Computed values

Task: estimate the r2SCAN+U result for Mg14NiMnO16 (space group P4/mmm) (temperature: 300 K).
Answer: lattice heat conductivity 27 W/m-K, κ_lat without phonon-isotope scattering 29 W/m-K, κ_lat (grain size 100 nm) 12 W/m-K, phonon thermal diffusivity 8.3 mm²/s, C_V 3.31 MJ/(m³ K) and heat-capacity-weighted anharmonic phonon linewidth as a percentage of frequency 0.87

Q: What does r2SCAN+rVV10 give for Cs2Nb3O5Cl7 (space group C2/c) (temperature: 300 K)?
A: The phonon thermal conductivity along the a axis is 0.52 W/m-K, the κ_lat (b axis) is 0.84 W/m-K and the κ_lat (c axis) is 0.96 W/m-K.